First-principles data

When the etch step (*Si)SiI3 + I(g) → *Si• + SiI4(g) (I• breaking the last Si-Si back bond; once the site has reacted with 2 HI) on mono-H-terminated Si(111), one H per top-layer Si (1.15 nm² cell) is calculated with rev-vdW-DF2//r2SCAN+rVV10 (remark: r2SCAN+rVV10 missed its lab check on barriers; its electronic state is in doubt; other bonds change too; semilocal DFT tends to lower or remove radicals' barriers; the path was followed in a higher electronic state), the activation barrier relative to the adsorbed state is 1.01 eV and the reverse reaction barrier with the products still adsorbed is 2.22 eV.

We ran RPBE//r2SCAN+rVV10 on the reaction AlMe2Cl → AlMeCl* + Me* (dissociative adsorption) on clean monoclinic HfO<sub>2</sub> (-111) surface (1.31 nm² cell) (remark: r2SCAN+rVV10 missed its lab check on barriers; a higher saddle may lie on the way; other bonds change too) and found that its energy barrier relative to the adsorbed reactants is 0.87 eV, its transition state energy E<sub>TS</sub> referenced to the non-interacting reactants is -0.46 eV and its reverse activation energy is 0.19 eV.

We ran HSE06-D3(BJ)//r2SCAN+rVV10 on the reaction O-SnMe(NMe2)2* + H2O → O-SnMe(NMe2)(OH)* + HNMe2 (co-reactant's ligand exchange; following O-H* + SnMe(NMe2)3 → O-SnMe(NMe2)2* + HNMe2; the grafted Sn is bonded to one O and one OH of the surface) on OH-covered wurtzite ZnO(0001) with 5.6 bridging OH groups per nm² (1.08 nm² cell) (remark: r2SCAN+rVV10 missed its lab check on barriers; a barrierless path may exist; a higher saddle may lie on the way; the polar slab has an unscreened field; the reference surface relaxed to a lower form; the surface rearranged as it relaxed) and found that its activation barrier relative to an intermediate is 1.23 eV, its relative energy of the transition state (zero = separated reactants) is -0.49 eV and its reverse reaction barrier measured from an intermediate is 0.82 eV.

We ran rev-vdW-DF2//r2SCAN+rVV10 on the etch step COF2(g) → COF (on 1 S) + F (on 1 Zn) (COF2 breaking its C-F bond) on bare zinc-blende ZnS(110) (1.22 nm² cell) (remark: not checked against measurements; a lower path may exist) and found that its activation barrier relative to the adsorbed state is 0.92 eV, its apparent activation barrier relative to the separated reactants is 0.51 eV, its reverse activation energy is 0.50 eV and its effective activation energy E<sub>a</sub>,eff (largest uphill climb from any state to a later one) is 0.92 eV.

When the reaction Ga-O-H* + Zr(NMe2)4 → Ga-O-Zr(NMe2)3* + HNMe2 (next cycle's ligand exchange; following O-H* + GaMe3 → O-GaMe2* + CH4 and then O-GaMe2* + H2O → O-GaMe(OH)* + CH4 and then O-GaMe(OH)* + H2O → O-Ga(OH)2* + CH4; the grafted Ga is bonded to one O and one OH of the surface) on hydroxylated α-cristobalite SiO<sub>2</sub>(101) (single silanols, 4.9 OH/nm²) (1.63 nm² cell) is calculated with RPBE//r2SCAN+rVV10 (remark: r2SCAN+rVV10 missed its lab check on barriers; a lower path may exist; other bonds change too; the starting surface has a lower form), the energy barrier relative to the adsorbed reactants is 0.42 eV, the transition state energy E<sub>TS</sub> referenced to the non-interacting reactants is -0.17 eV, the E(TS) − E(adsorbed products) is 1.04 eV and the maximum rise in energy from any state to a later one on the full reaction and desorption profile is 0.82 eV.

When the ligand transfer F* + SiBr4 → Br* + SiFBr3, which hands Br to a top Li atom (originally bonded to 5 F) on LiF(100) (1.18 nm² cell) is calculated with HSE06-D3(BJ)//r2SCAN+rVV10 (remark: r2SCAN+rVV10 missed its lab check on barriers; the saddle may be that of another motion), the activation barrier relative to the adsorbed state is 0.85 eV, the apparent activation barrier relative to the separated reactants is 0.06 eV, the reverse reaction barrier with the products still adsorbed is 1.17 eV and the effective activation energy E<sub>a</sub>,eff (largest uphill climb from any state to a later one, desorption included) is 0.85 eV.

We ran rev-vdW-DF2//r2SCAN+rVV10 on the etch step (*Cl)(*PCl)InCl2 → the surface without it + InCl3(g) (InCl3 leaving; once the site has reacted with 3 Cl2) on bare InP(110) (1.47 nm² cell) (remark: not checked against measurements; a lower path may exist; it's only for a move to another site; the saddle may be that of another motion) and found that its E<sub>a</sub> is 0.50 eV, its reverse reaction barrier with the products still adsorbed is 0.50 eV and its effective activation energy E<sub>a</sub>,eff (largest uphill climb from any state to a later one, desorption included) is 1.43 eV.

When the reaction Ge-H* + Si2Cl6 → Ge-Si(SiCl3)Cl2* + HCl (ligand exchange on a hydrogen-ended surface; SiCl3 = trichlorosilyl) on Ge(111) whose outermost Ge atoms each hold one H (1.25 nm² cell) is calculated with r2SCAN+rVV10 (remark: not checked against measurements), the activation barrier relative to the adsorbed state is 2.08 eV, the relative energy of the transition state (zero = separated reactants) is 1.75 eV, the reverse activation barrier measured from the adsorbed final state is 1.56 eV and the maximum uphill energy along the full pathway through desorption, from any state to any later one is 2.08 eV.

We ran rev-vdW-DF2//r2SCAN+rVV10 on the reaction O-H* + V(NMe2)4 → O-V(NMe2)3* + HNMe2 (first ligand exchange) on hydroxylated α-Al2O3(0001), with 15.3 bridging OH per nm² (1.37 nm² cell) (remark: r2SCAN+rVV10 missed its lab check on barriers) and found that its activation barrier relative to the adsorbed state is 1.15 eV, its relative energy of the transition state (zero = separated reactants) is 0.49 eV, its reverse activation barrier measured from the adsorbed final state is 1.67 eV and its maximum uphill energy along the full pathway through desorption, from any state to any later one is 1.15 eV.

We ran ωB97M-V//r2SCAN+rVV10 on the etch step *AsH + HI(g) → I (on 2 Ga) + *AsH-H (HI splitting its H-I bond) on GaAs(100) 2×2 reconstruction with one H per surface As dimer (1.28 nm² cell) (remark: not checked against measurements) and found that its activation barrier relative to the adsorbed state is 0.83 eV, its apparent activation barrier relative to the separated reactants is 0.52 eV, its reverse activation energy is 1.51 eV and its effective activation energy E<sub>a</sub>,eff (largest uphill climb from any state to a later one) is 0.83 eV.

We ran rev-vdW-DF2//r2SCAN+rVV10 on the etch step (*Si)GeCl3 → *SiCl + GeCl2(g) (GeCl2 leaving; once the site has reacted with 2 HCl) on Cl-terminated Si<sub>0.5</sub>Ge<sub>0.5</sub>(100)-(2×1) with one Cl per dimer atom (at the Ge that starts bonded to Cl at 2.15, Cl at 2.15, Cl at 2.15 and Si at 2.43 Å, whose 2.15 Å bond breaks, whose 2.43 Å bond breaks, 1.22 nm² cell) (remark: r2SCAN+rVV10 missed its lab check on barriers; includes the strain of a crowded layer; one random arrangement of the alloy) and found that its E<sub>a</sub> is 0.63 eV.

When the reaction O-H* + O-GaCl2* → (O)2GaCl* + HCl (later ligand exchange; following O-H* + GaCl3 → O-GaCl2* + HCl; the grafted Ga is bonded to one O and two OH of the surface) on hydroxylated beta-Ga<sub>2</sub>O<sub>3</sub> (010) surface with 5.8 terminal and 5.8 bridging OH groups per square nanometre (1.37 nm² cell) is calculated with RPBE//r2SCAN+rVV10 (remark: r2SCAN+rVV10 missed its lab check on barriers; a lower path may exist; the saddle may be that of another motion), the E<sub>a</sub> is 1.12 eV, the reverse activation barrier measured from the adsorbed final state is 0.02 eV and the maximum uphill energy along the full pathway through desorption, from any state to any later one is 1.12 eV.

We ran rev-vdW-DF2//r2SCAN+rVV10 on the reaction B(CH3)3(g) → B(CH3)2* + CH3* (dissociative adsorption) at two neighbouring top atoms (bare C and bare C) on otherwise H-passivated C(111) diamond surface (0.88 nm² cell) (remark: r2SCAN+rVV10 missed its lab check on barriers; a spin crossing wasn't calculated) and found that its activation barrier relative to the adsorbed state is 0.41 eV, its reverse activation energy is 2.13 eV and its maximum uphill energy along the reaction pathway, from any state to any later one is 0.41 eV.

We ran HSE06-D3(BJ)//r2SCAN+rVV10 on the reaction NH3(g) → NH2* + H* (dissociative adsorption; NH2 goes to the In rest atom and H to the In adatom) at an adatom and the nearest rest atom (bare In and bare In) on clean InN(0001) with a 2×2 In-adatom reconstruction (1.30 nm² cell) (remark: r2SCAN+rVV10 missed its lab check on barriers; the path was followed in a higher electronic state) and found that its activation barrier relative to the adsorbed state is 1.63 eV and its relative energy of the transition state (zero = separated reactants) is 0.16 eV.

We ran ωB97M-V//r2SCAN+rVV10 on the ligand transfer F* + TiCl4 → Cl* + TiFCl3, which hands Cl to the added Zr atom (originally bonded to 6 F; already with 1 Cl in place of as many F) on β-ZrF<sub>4</sub>(100) bearing one additional ZrF<sub>4</sub> unit (1.54 nm² cell) (remark: r2SCAN+rVV10 missed its lab check on barriers; a higher saddle may lie on the way; a lower path may exist; the saddle may be that of another motion) and found that its activation barrier relative to the adsorbed state is 0.23 eV, its apparent activation barrier relative to the separated reactants is -0.90 eV, its reverse barrier (from the adsorbed state) is 0.08 eV and its effective activation energy E<sub>a</sub>,eff (largest uphill climb from any state to a later one, desorption included) is 1.20 eV.

When the reaction O-InEt2* + H2O → O-InEt(OH)* + C2H6 (co-reactant's ligand exchange; following O-H* + InEt3 → O-InEt2* + C2H6; the grafted In is bonded to two O of the surface) on amorphous InGaZnO<sub>4</sub> with 6.9 × 10¹⁴ OH groups/cm² (1.16 nm² cell) is calculated with RPBE//r2SCAN+rVV10 (remark: r2SCAN+rVV10 missed its lab check on barriers; one patch of a glass that a learned potential made; other bonds change too; the barrier may be largely the molecule's release from another site), the energy barrier relative to the adsorbed reactants is 1.44 eV, the transition state energy E<sub>TS</sub> referenced to the non-interacting reactants is 1.15 eV and the E(TS) − E(adsorbed products) is 1.28 eV.

When the reaction Cl* + H* → HCl(g) (recombinative desorption) at neighbouring atoms of two dimers in one row (Ge-Cl and Ge-H) on otherwise clean Ge(001)-2×1, with one P atom as the first atom's partner in its dimer (2.56 nm² cell) is calculated with RPBE//r2SCAN+rVV10 (remark: r2SCAN+rVV10 missed its lab check on barriers), the E<sub>a</sub> is 1.65 eV, the reverse activation barrier measured from the adsorbed final state is 0.20 eV and the maximum uphill energy along the full pathway through desorption, from any state to any later one is 1.65 eV.

We ran rev-vdW-DF2//r2SCAN+rVV10 on the reaction O-H* + O-Ta(NMe2)4* → (O)2Ta(NMe2)3* + HNMe2 (later ligand exchange; following O-H* + Ta(NMe2)5 → O-Ta(NMe2)4* + HNMe2; the grafted Ta is bonded to one O and one OH of the surface) on a-Ta<sub>2</sub>O<sub>5</sub> surface, OH coverage 4.7 nm⁻² (1.27 nm² cell) (remark: r2SCAN+rVV10 missed its lab check on barriers; one patch of a glass that a learned potential made) and found that its E<sub>act</sub>, measured from the start of the reaction coordinate is 0.00 eV, its reverse activation barrier measured from the adsorbed final state is 0.86 eV and its maximum uphill energy along the full pathway through desorption, from any state to any later one is 0.93 eV.

We ran ωB97M-V//r2SCAN+rVV10 on the reaction Zn(CH3)2(g) → ZnCH3* + CH3* (dissociative adsorption; ZnCH3 goes to the Sb atom and CH3 to the Ga atom) at two bonded surface atoms (bare Ga and bare Sb) on clean GaSb (110) (1.58 nm² cell) (remark: r2SCAN+rVV10 missed its lab check on barriers) and found that its activation barrier relative to the adsorbed state is 0.37 eV, its relative energy of the transition state (zero = separated reactants) is -0.40 eV, its reverse activation energy is 0.90 eV and its maximum uphill energy along the reaction pathway, from any state to any later one is 0.37 eV.

We ran ωB97M-V//r2SCAN+rVV10 on the ligand transfer F* + HBr → Br* + HF, which hands Br to a top La atom (originally bonded to 9 F) on LaF<sub>3</sub>(0001) (1.33 nm² cell) (remark: r2SCAN+rVV10 missed its lab check on barriers; a lower path may exist) and found that its activation barrier relative to the adsorbed state is 0.06 eV, its apparent activation barrier relative to the separated reactants is -0.37 eV and its reverse reaction barrier with the products still adsorbed is 0.43 eV.

We ran r2SCAN+rVV10 on the etch step *AsH + HBr(g) → Br (on 1 In) + *AsH-H (HBr splitting its H-Br bond; once the site has reacted with 1 HBr) on bare (110)-oriented In<sub>0.5</sub>Ga<sub>0.5</sub>As substrate (1.46 nm² cell) (remark: not checked against measurements; a barrierless path may exist; a lower path may exist; the alloy is an ordered stand-in) and found that its activation barrier relative to the adsorbed reactants is 0.81 eV, its transition state energy E<sub>TS</sub> referenced to the free reactants is 0.09 eV and its reverse activation energy is 0.65 eV.

When the ligand transfer O* + SOCl2 → O-SOCl* + Cl*, which hands Cl to a top Sc atom (originally bonded to 5 O) on (111)-oriented bixbyite Sc<sub>2</sub>O<sub>3</sub> with a clean surface (1.67 nm² cell) is calculated with HSE06-D3(BJ)//r2SCAN+rVV10 (remark: not checked against measurements; the ligand ends on another atom), the activation barrier relative to the adsorbed state is 0.56 eV, the apparent activation barrier relative to the separated reactants is -0.54 eV and the reverse activation energy is 2.85 eV.

We ran r2SCAN on r2SCAN+rVV10 geometries on the reaction Ge-Se + HCl → Ge-Cl + H-Se of one molecule with one Ge-Se bond in glassy GeSe<sub>2</sub> (at the bond with the lowest transition state found) (remark: barely checked against measurements; a learned potential made the glass; probably about 0.2 eV too low, to judge by coupled cluster on molecules) and found that its ΔE‡ relative to the molecule's lowest minimum beside the bond is 0.70 eV.

We ran rev-vdW-DF2//r2SCAN+rVV10 on the reaction B(C2H5)3(g) → B(C2H5)2* + C2H5* (dissociative adsorption; B(C2H5)2 goes to the N rest atom and C2H5 to the Al adatom) at an adatom and the nearest rest atom (bare Al and bare N) on clean AlN(000-1) with a 2×2 Al-adatom reconstruction (1.00 nm² cell) (remark: r2SCAN+rVV10 missed its lab check on barriers) and found that its activation barrier relative to the adsorbed state is 0.47 eV, its relative energy of the transition state (zero = separated reactants) is -0.88 eV, its reverse activation energy is 1.90 eV and its maximum uphill energy along the reaction pathway, from any state to any later one is 0.47 eV.

We ran r2SCAN+rVV10 on the reaction InMe3 → InMe2* + Me* (dissociative adsorption) on Ta(110) clean surface (1.23 nm² cell) (remark: this method missed its lab check on barriers) and found that its activation barrier relative to the adsorbed state is 0.01 eV, its relative energy of the transition state (zero = separated reactants) is -2.55 eV and its reverse activation energy is 1.05 eV.

When the reaction Ge-S + H2 → Ge-H + H-S of one molecule with one Ge-S bond in glassy GeS<sub>2</sub> (at one 2.25 Å bond picked for a low transition state, with the attacked Ge bonded to 4 S, and the leaving S to 2 Ge at an angle of 104° to the bond) is calculated with r2SCAN+rVV10 (remark: barely checked against measurements; a learned potential made the glass; other bonds change too; probably about 0.2 eV too low, to judge by coupled cluster on molecules; the highest of 2 saddles; the molecule is no longer intact at the start; a higher saddle may lie on the way), the ΔE‡ relative to the molecule's lowest minimum beside the bond is 0.81 eV.

We ran r2SCAN+rVV10 on the reaction Ge2H6(g) + Cl* → GeH3* + GeH3Cl(g) (exchange with a surface group; the two bonds swap partners) at a surface Sn atom next to Ge on chlorine-passivated germanium (001) surface with 2×1 periodicity (2.56 nm² cell) (remark: not checked against measurements; other bonds change too) and found that its activation barrier relative to the adsorbed state is 1.65 eV, its relative energy of the transition state (zero = separated reactants) is 1.32 eV, its reverse activation barrier measured from the adsorbed final state is 1.79 eV and its maximum uphill energy along the full pathway through desorption, from any state to any later one is 1.65 eV.

When the ligand transfer F* + HBr → Br* + HF, which hands Br to a top In atom (originally bonded to 6 F) on InF<sub>3</sub>(01-12) (1.17 nm² cell) is calculated with HSE06-D3(BJ)//r2SCAN+rVV10 (remark: r2SCAN+rVV10 missed its lab check on barriers), the activation barrier relative to the adsorbed state is 0.11 eV, the apparent activation barrier relative to the separated reactants is -0.23 eV and the reverse reaction barrier with the products still adsorbed is 0.95 eV.

We ran r2SCAN+rVV10 on the etch step *La + *OH + HF(g) → *La-F + H2O(g) (HF turning OH into H2O) on hydroxylated hexagonal La2O3(0001), with 10.0 OH per nm² (1.20 nm² cell) (remark: not checked against measurements; a higher saddle may lie on the way; the saddle covers only a later part of the step; the surface has many forms, and lower ones may exist; the surface is metastable, as it has a lower form) and found that its activation energy barrier with the start of the path taken as zero is 0.46 eV and its transition state energy E<sub>TS</sub> referenced to the free reactants is -1.31 eV.

When the reaction Ga(C2H5)3(g) → Ga(C2H5)2* + C2H5* (dissociative adsorption; Ga(C2H5)2 goes to the Sb atom and C2H5 to the Al atom) at two bonded surface atoms (bare Al and bare Sb) on clean AlSb (110) (1.61 nm² cell) is calculated with r2SCAN+rVV10 (remark: this method missed its lab check on barriers), the activation barrier relative to the adsorbed state is 0.02 eV, the relative energy of the transition state (zero = separated reactants) is -1.24 eV, the reverse activation energy is 0.44 eV and the maximum uphill energy along the reaction pathway, from any state to any later one is 0.02 eV.

We ran RPBE//r2SCAN+rVV10 on the ligand transfer F* + BBr3 → Br* + BFBr2, which hands Br to a top Sc atom (originally bonded to 5 F) on ScF3(100) at its fivefold site (1.62 nm² cell) (remark: r2SCAN+rVV10 missed its lab check on barriers; a higher saddle may lie on the way; a lower path may exist; the saddle covers only a later part of the step) and found that its activation barrier relative to the adsorbed state is 0.28 eV and its apparent activation barrier relative to the separated reactants is 0.12 eV.

We ran ωB97M-V//r2SCAN+rVV10 with a CCSD(T) cluster correction on the reaction N-SiH2Cl* + NH3 → N-SiH2(NH2)* + HCl (co-reactant's ligand exchange; following N-H* + SiH2Cl2 → N-SiH2Cl* + HCl; the grafted Si is bonded to one NH of the surface) on β-Si<sub>3</sub>N<sub>4</sub> (0001) surface with NH<sub>2</sub> and NH densities of 6.0 and 6.0 nm⁻², respectively (1.50 nm² cell) (remark: r2SCAN+rVV10 missed its lab check on barriers) and found that its energy barrier from a local minimum to a saddle point, largest along the path is 0.57 eV and its relative energy of the transition state (zero = separated reactants) is 0.29 eV.